{"formula": "anatase TiO₂ (001), hydroxylated with 4.7 terminal OH per nm², at a HF coverage of 4.7 per nm²", "case": "periodic surface cell, 1.28 nm² in area", "xc": "r²SCAN+rVV10", "remark": "a rebuilt layer, which a real surface needn't reach; from a provisional projection", "bond-averaged ICOHP for intact back bonds from surface O with 1 added H to neighboring Ti, after modification [eV]": -4.34}